| compound | space group | method | result | experiment |
|---|---|---|---|---|
| barium monoaluminate | P2₁2₁2₁, #19 | r²SCAN | volumetric mass density 4.07 g/cc; signed distance to the hull of all other phases (positive above) -22 meV/atom; cohesive energy per atom 6.27 eV/atom | BaAl2O4 (P63): density 3.99 g/cm³ |
| RbMgVO4 | P63 | r²SCAN | magnetization M 0.00 μ_B/atom | - |
| rubidium hexafluoroantimonate | R-3, #148 | HSE | computed minimum direct band gap 7.74 eV; volumetric mass density 3.76 g/cc | - |
| Tl₂ThCl₆ | Fd-3m, #227 | GGA-PBE | magnetization M 0.00 μ_B/atom | - |